DFT results

r2SCAN run on ScPd (Pm-3m), neutral Sc vacancy finished: change in net magnetic moment per vacancy = 0.00 μB
r²SCAN+rVV10 run on defect chalcopyrite In2Te4Zn, neutral indium monovacancy (VIn) finished: change in net magnetic moment per vacancy = 1 μB
r²SCAN+rVV10 run on tetragonal CdSe4Zn3 (I-42m, No. 121), neutral cadmium monovacancy (VCd) finished: change in net magnetic moment per vacancy = 0.00 μB
r2SCAN run on weberite-type La3O7Ta, neutral lanthanum monovacancy (VLa) finished: change in net magnetic moment per vacancy = 1 μB